First-principles data

At the PBEsol on HSE06 geometries level, Fe(i) in zinc-blende Si0.5Ge0.5 (F-43m) (an ordered alloy, charge +1, spin 3/2, about C3v symmetry, nucleus: Si with 4 Ge at 2.40 Å, 4.62 Å from the atom with the most spin, mean of 3 alike) shows a net unpaired spin inside the atomic Voronoi polyhedron of 0.006 electrons.
At the DFT-HSE06 level, the V(O)-V(O) complex in C-type Y2O3 (ground-state structure at each charge state q) (remark: not checked against measurements) shows a (0/−1) acceptor level above the valence band of 5.23 eV, a pressure derivative of the (0/-1) level position above the valence-band maximum of 14 meV/GPa and a pressure dependence of the (0/-1) level depth below EC, d(EC − ET)/dP of 15 meV/GPa.
At the r2SCAN+rVV10 level, the reaction N(surface) + 3 HF(g) → 3 F(surface) + NH3(g) on initially pristine (10-10) surface of β-Si3N4 in which 6.0 nitrogen atoms per nm² have each been exchanged for 3 F (A = 1.32 nm² per surface cell) (remark: not checked against measurements; a rebuilt layer, which a real surface needn't reach) shows a mean energy of reaction for building up this coverage from zero of -5.17 eV and an incremental reaction energy, averaged from 4.5 per nm² up to this coverage of -3.04 eV.
At the DFT-r2SCAN level, interstitial F in amorphous In-Zn oxide (In:Zn = 1:3) (at a site where it rests at charge -1 as a fluoride ion, with F bonded to Zn at 2.00 Å, In at 2.36 Å, In at 2.47 Å, Fermi level at the conduction band minimum, against ½F2) (remark: a learned potential made the glass; not checked against measurements; one site in one model) shows a charged-state formation energy (q = -1) of -2.85 eV.
According to B2GP-PLYP-D3(BJ)//ωB97X-D3(BJ), the gas-phase ion-pair formation e⁻ + GaMe2(OAc) → GaMe2⁺ + OAc⁻ + e⁻ (remark: not checked against measurements) has a thermochemical reaction threshold ΔE(0 K) of 7.74 eV.
At the DFT-PBEsol level, Ca/Sn co-substituted wurtzite AlN with cation-site fractions of 8.33% Ca and 8.33% Sn (relaxed lattice parameters and positions (zero stress), one Al40Ca4Sn4N48 SQS, no configurational averaging) (remark: the same calculation in r2SCAN+rVV10 missed its lab check) shows an ε∞,⊥ of 4.98 and a high-frequency dielectric constant parallel to the c axis of 5.24.
According to r2SCAN+rVV10, Ag on graphene (one adsorbed atom) (remark: this method missed its lab check on barriers) has a lowest hopping diffusion barrier of 0.002 eV.
At the DFT-r2SCAN level, the N(i)-N(i) complex in alpha-GaN (charge state +2) shows a mean Bader charge per atom for 2 N atoms lying 0.6 Å from the defect center of -0.29 e, a Bader charge of one N atom 1.7 Å from the defect center of -0.95 e, a Bader charge of one N atom 1.8 Å from the defect center of -0.90 e, a Bader charge of one Ga atom 2.1 Å from the defect center of 1.59 e, a Bader charge of one Ga atom 2.4 Å from the defect center of 1.62 e and a mean Bader charge per atom for 2 Ga atoms lying 2.8 Å from the defect center of 1.62 e.
According to DFT-HSE06, vanadium at an interstitial site in c-Si (charge +1, spin 2, about D2d symmetry, nucleus: Si with 4 Si at 2.33 to 2.35 Å, 4.81 Å from the atom with the most spin, mean of 4 alike) (remark: the ground state is unsure) has a net unpaired spin inside the atomic Voronoi polyhedron of 0.013 electrons, a PAW-sphere s spin population of the atom of 0.002 electrons, a site-projected net spin of p character (PAW sphere) of -0.001 electrons and an atomic d spin population ρd (PAW sphere) of 0.002 electrons.
According to DFT-r2SCAN, an O atom (bonded to 2 Ga and 1 Zn; 2.99 Å from the defect) at an O vacancy holding one H (charge -1; as H on metal; the missing O was bonded to 1 In and 3 Zn; nearest metals In at 1.6 Å, In at 1.8 Å, Zn at 2.0 Å, Zn at 3.6 Å and In at 3.9 Å) in InGaZnO4 quenched into the amorphous state at 270 K ps⁻¹ (remark: such values missed their lab check; a learned potential made the glass; metals trap two of the electrons, and in HSE06 such forms are almost never as stable as charge +1; includes a lasting rearrangement of the glass) has a NQCC C_Q for ¹⁷O of -3.07 MHz and an EFG asymmetry parameter η of 0.89.
At the r2SCAN ΔSCF on r2SCAN+rVV10 geometries level, an O atom (bonded to 3 Rh of the surface) of reacted H2O2 (split into O (on Rh) and H2O (on Rh)) on bare Rh(111) (coverage 1.01 per nm²) (remark: not checked against measurements; other products may be lower) shows a shift in oxygen 1s binding energy from that of oxygen bonded to hydrogen and oxygen in H2O2 vapour, once the work function of the surface without the adsorbate is added of -5.72 eV, an initial-state part of the O 1s shift (relative to O bonded to H and O in gaseous H2O2, after adding the adsorbate-free surface's work function) of 0.35 eV and a final-state (screening) part of the O 1s shift (relative to O bonded to H and O in gaseous H2O2, after adding the adsorbate-free surface's work function) of -6.07 eV.
According to ωB97M-V/SMD//B3LYP-D4, Si nitride Si-N scission by HF (Si(NHSiH3)(NH2)2-NHSiH3 cluster, aqueous phase) (3 extra explicit H2O, [etchant] = 1 M, associative pathway) (remark: this method missed its lab check) has an electronic energy of INT3 (adduct) relative to the separated reactants of -79.9 kJ/mol, an electronic energy of the fourth transition structure (breaking of the Si–N bond) measured from the reactants at infinite separation of -68.3 kJ/mol and a product complex (PC) electronic energy relative to infinitely separated reactants of -144.9 kJ/mol.
At the HSE06 on r2SCAN geometries level, an O atom (bonded to 1 In, 1 Ga and 2 Zn; 3.45 Å from the defect) at interstitial H (charge -1; as H on metal; nearest metals Ga at 1.7 Å, Zn at 1.7 Å, Ga at 2.5 Å, Zn at 2.7 Å and Ga at 3.0 Å) in amorphous indium gallium zinc oxide with an atomic ratio of In:Ga:Zn = 1:2:1 (remark: such values missed their lab check; a learned potential made the glass; usually not the lowest form at this charge; includes a lasting rearrangement of the glass) shows a NQCC C_Q for ¹⁷O of -4.10 MHz.
According to DFT-HSE06, an O atom (bonded to 3 Hf at 2.12 to 2.34 Å; 3.5 Å from the defect's centre; 2.1 Å into the amorphous HfO2 from the interface) at an O vacancy (charge +2; 4.4 Å into the amorphous HfO2 from the interface) in a stack of amorphous HfO2/amorphous In3GaZn2O8 heterostructure (remark: one small model of the interface; includes a wider rearrangement of the stack; atoms move off their sites; the defect has rebonded away from its first site) has a q_O (IAO, ground state) of -0.82 e.
At the PBE0-D3(BJ) level, gaseous BiH2(OtBu) shows a central-atom-to-ligand Bi-H distance of 1.801 Å, a central-atom-to-ligand Bi-O distance of 2.066 Å, an IAO partial charge of the central Bi atom of 0.73 e and a QTAIM atomic charge q(Bi) at the central atom of 1.20 e.
At the r2SCAN on r2SCAN+rVV10 geometries level, a C atom (in a molecule with no bond to the surface; bonded to 2 H and 2 C; C-C 1.52 to 1.53 Å) of intact adsorbed BuPO3H2 on SiO2(101) (α-cristobalite, single SiOH: 4.9 nm⁻²) (at a coverage of 0.61/nm²) shows a ground-state QTAIM charge of C of 0.03 e, a net Bader charge of the core-ionized carbon atom, core-hole charge included of -1.10 e and a Bader electron gain ΔN of the adsorbate in response to core ionization (overestimates the transferred charge) of 0.04.
At the binary-encounter-Bethe (BEB) theory on Hartree-Fock orbitals with an ωB97M-V threshold level, gaseous SiMe2Br (name: bromodimethylsilicon) (remark: not checked against measurements) shows a total electron impact ionisation cross-section at 8 eV of 0.0568 Å², a total electron impact ionisation cross-section at 10 eV of 0.407 Å², a total electron impact ionisation cross-section at 12 eV of 0.920 Å², a total electron impact ionisation cross-section at 15 eV of 2.46 Å², a total electron impact ionisation cross-section at 20 eV of 5.63 Å² and a total electron impact ionisation cross-section at 30 eV of 9.78 Å².
According to HSE06 on r2SCAN geometries, As-doped SnO2 (P42/mnm, 4.17% of Sn sites substituted, 1.1×10²¹ cm⁻³) (regularly spaced neutral dopants, constrained to the pristine r2SCAN cell, no SO coupling) (remark: not checked against measurements; the Fermi level is uncertain) has a penetration of the Fermi level into the conduction band of 1.266 eV.
According to r2SCAN+rVV10, the etch step *Pt + *O → PtO(g) (the Pt is an adatom, and takes O from the terrace) on Pt(111) whose terrace holds 0.9 O atoms per nm² (A = 1.07 nm² per surface cell) (remark: not checked against measurements; its electronic state is in doubt; the open-shell product is less sure; the product is barely a minimum) has an E_des of the gaseous product of 3.41 eV.
According to B3LYP-D4/C-PCM, the aqueous cleavage of the Si-O bond of Si(OH)3-OB(OH)3⁻ (a cluster model of borosilicate glass) by acid hydrolysis with H3O⁺ (3 extra explicit H2O, [etchant] = 1 M, associative pathway) (remark: this method missed its lab check) has a free energy difference at 25 °C between the two points that fix the ωB97M-V barrier (upper minus lower) of 80.6 kJ/mol.
According to PBEsol ΔSCF on r2SCAN+rVV10 geometries, a C atom (in C6H5S; bonded to H and 2 C) of reacted PhSH (split into C6H5S (on Co) and H (on Co)) on clean (0001) surface of cobalt (at a coverage of 1.19/nm²) (remark: its lab check passed, but had no case like this; other products may be lower) has an EB(C 1s) (EF = 0, calibrated to one experimental line) of 284.68 eV.
At the ωB97X-D3(BJ) level, gaseous MoCl2(NMe2) (name: dichloro(dimethylamido)molybdenum) shows a Hirshfeld charge q(Mo) of 0.55 e, a Hirshfeld charge on each Cl atom of -0.28 e, a NMe₂ fragment Hirshfeld charge of -0.01 e, a Mo Hirshfeld spin population of 2.71, a Hirshfeld ρs per Cl atom of 0.11 and a Hirshfeld spin population of the NMe2 group of 0.07.
At the r2SCAN-D4//ωB97X-D3(BJ) level, the gas-phase dissociative ionization e⁻ + HfCl2(NMe2) → HfCl(NMe2) + Cl⁺ + 2 e⁻ (remark: not checked against measurements; the spin-orbit correction may lower a closed shell slightly too much) shows a thermochemical reaction threshold ΔE(0 K) of 18.51 eV.
At the r2SCAN-D4//PBE0-D3(BJ) level, the gas-phase reaction GeH3(OiPr) → GeH2 + iPrOH (remark: not checked against measurements) shows a ΔH(298 K) of reaction of 185.2 kJ/mol.